Calculated properties

- V₂SiN₂S₂ (P-6m2): DFT-PBE lowest optical-branch frequency at the BZ center (negative for an imaginary mode) 147.3 cm^-1
- ordered In₀.₅Al₀.₅P₀.₅Sb₀.₃₇₅As₀.₁₂₅ (R3m), biaxially strained by +1% in the (0001) plane, cell otherwise fixed: HSE06@PBE computed energy band gap 0.70 eV
- BiFe₂SbO₆ (Cm): DFT-r2SCAN net spin moment 1.00 Bohr magnetons per atom
- HfZr (P-6m2), -3% biaxial strain in the (0001) plane: PET-OMAD-S (machine-learned potential) lowest optical-branch frequency at the BZ center (negative for an imaginary mode) 51.08 cm^-1